- SrAl$_2$SiP [#156]: r²SCAN mean atomic volume 21.9 Å^3/atom
- Li2TlAlS4 [I-42m]: DD-r²SCANH with spin-orbit coupling excess of the smallest direct bandgap over the fundamental bandgap at the DD-r2SCANH level 0.03 eV
- LiCaLaSe3 [Imm2]: r²SCAN+rVV10 lowest optical phonon frequency 61 cm⁻¹, highest zone-centre vibrational frequency including the LO shift 263 cm⁻¹, frequency ω for in-phase motion of lithium and its periodic copies 150 cm⁻¹
- Sr$_2$AlSbO$_6$ [#148]: r²SCAN E$_{form}$ -2.79 eV/atom
- Rh2Te3 [R-3c]: r²SCAN E$_{form}$ -0.43 eV/atom
- AcAlO$_3$ [#221]: r²SCAN calculated Kane energy at the minimum direct band gap 0.00 eV
- V$_3$GaC$_2$ [#194]: r²SCAN calculated band gap 0.00 eV
- Y2AlGe2 [P4/mbm]: r²SCAN theoretical density 5.52 g/cm^3, ΔE vs. competing phases 24 meV atom⁻¹, cohesive energy 4.73 eV/atom, density of states at the Fermi level 0.38 per eV per atom
- In$_2$AlAsTe$_3$ [#6]: HSE06 E$_{form}$ -0.45 eV/atom
- antiperovskite Ho$_3$AlC: PBEsol, fully quasi-harmonic fully quasi-harmonic average linear thermal expansivity at 300 K using the PBEsol functional 7.7 ×10⁻⁶ K⁻¹
- Ba$_3$SnS [#62], temperature: 300: Boltzmann equation in PET-MAD, on a structure that the potential relaxed and DFT didn't coherence fraction κ$_C$/κ$_L$ at 300 K (MLIP, BTE) 24 %, Γ$_{4ph}$/Γ$_{total}$ of heat-carrying modes (300 K, BTE, ML potential) 13 %, cutoff MFP giving half of the total lattice thermal conductivity at 300 K by the BTE with a machine-learned force field 4.3 nm
- ordered ZnI$_{1.5}$Cl$_{0.5}$ [#17]: r²SCAN+rVV10 theoretical density 4.51 g/cm^3, ΔE vs. competing phases 9 meV atom⁻¹, cohesive energy 2.36 eV/atom